Computed values

formula  symmetry  system  observed  functional  result
Sc₂InGaO₆  R3, #146  under uniaxial strain of -1% in the [0001] direction  -  DFT-PBE  effective mass of electrons 0.39 m_0
Al₃PAs₂  I-4m2, #119  under uniaxial strain of -2.25% in the [100] direction  -  HSE06@PBE  theoretical band gap 1.95 eV
YCu₃Te₃  R-3, #148  -  -  DFT-PBEsol  enthalpy of formation -0.50 eV atom⁻¹
LiAlSn₂P₄  I-4, #82  at a pressure of 6 GPa  -  DFT-PBE  atomic volume 21.5 Å³/atom
Ga₄P₂AsSb  I-4, #82  -  -  GFN1-xTB (tight binding)  atomic volume 24.2 Å³/atom
MoSSe  -  nanosheet, +1% in-plane biaxial strain  -  Stillinger-Weber (force field)  energy relative to the unstrained structure 2.323 meV atom⁻¹; avg. in-plane σ2D (tension > 0) 1.218 N/m
BaCu₂As₂  I4/mmm, #139  -  -  PBEsol+SOC  DOS at the Fermi level 0.494 states/eV per atom
CsCl-type NaBr  Pm-3m  -  NaBr (rock salt, Fm-3m): density = 3.203 g/cm³ (298 K, X-ray density)  DFT-PBEsol  theoretical density 3.498 g/cc; mean distance to the closest neighbouring atom 3.166 angstrom; unit-cell parameter a 3.655 angstrom; min. NN distance for Na 3.166 angstrom